CaBeZn2S4 in P3m1 / r²SCAN+D3(BJ) / formation energy: -1.24 eV/atom
Fr2AsCl5 in I4mm, #107 / r2SCAN / formation energy: -1.57 eV/atom
Rb2TiCl2Br4 in C2/m, #12 / LAK (remark: doubtful: it includes the strain energy of another functional's geometry) / formation energy: -1.96 eV/atom
KMg2GaO4 in I-42m, #121 / HSE06 / formation energy: -2.17 eV/atom
Zn2GaAl2 in P2/m / vdW-DF-cx (remark: doubtful: it includes the strain energy of another functional's geometry) / formation energy: 0.10 eV/atom
Ba3SrBi2In2S10 in Cm / PBEsol / formation energy: -1.31 eV/atom
KLi2Cu3P2 in R-3m / r2SCAN / formation energy: -0.44 eV/atom
YAlSi in I41md, #109 / r2SCAN / formation energy: -0.68 eV/atom
In2GaPBi2 in P3m1, #156 / PET-OMat-S (machine-learned potential) / formation energy: 0.00 eV/atom
KRbMg3GeP4 in P2 / rSCAN (remark: doubtful: it includes the strain energy of another functional's geometry) / formation energy: -0.64 eV/atom
Cd2SnGeAs4 in I-4, #82 / r2SCAN / formation energy: -0.18 eV/atom
CsClF6 in R-3, #148 / PBEsol+D3(BJ) / formation energy: -1.35 eV/atom